Computed values

HfCl₄ on a-SiO₂ with 4.1 F per nm² (molecularly adsorbed at 0.69 per nm²) was studied in r²SCAN+rVV10 (remark: not checked against measurements; one small patch, and a learned potential made the glass; the surface is metastable, as it has a lower form), where its adsorbate binding energy Eb (more negative = stronger binding) equals -0.62 eV.
Within r2SCAN, an O atom (bonded to 1 In, 1 Ga and 1 Zn; 2.43 Å from the defect) at an O vacancy holding one H (charge -1; as H on metal; the missing O was bonded to 2 In, 1 Ga and 1 Zn; nearest metals Zn at 2.1 Å, Ga at 2.2 Å, In at 2.6 Å, Ga at 3.2 Å and In at 3.2 Å) in amorphous InGaZnO4 of low density (4.75 g/cm³) (remark: not checked against measurements; a learned potential made the glass; it may ionize in a larger cell; metals trap two of the electrons, and in HSE06 such forms are almost never as stable as charge +1; includes a lasting rearrangement of the glass; without the cell's charged background, about 0.2 eV higher per unit of positive charge; with the core hole its sign may differ) is found to have an initial-state O 1s core-level shift (CLS) from the mean O binding energy in the defect-free film of -0.32 eV and an O 1s binding energy shift in the initial-state approximation, relative to the same atom without the defect of 0.26 eV.